Computed values

## Ti2Nb3CrN6 (Cm)
DFT (PBEsol) results
total magnetic moment per atom: 0.15 μB per atom

## hexagonal BaVS3 (P6_3/mmc)
r2SCAN+rVV10 results
total magnetic moment per atom: 0.20 μB per atom

## PtCrO2 (R-3m), on the lattice of PtCoO2
r2SCAN+rVV10 results
total magnetic moment per atom: 0.73 μB per atom

## TiCo2 (P63/mmc)
rVV10 results
total magnetic moment per atom: 0.26 μB per atom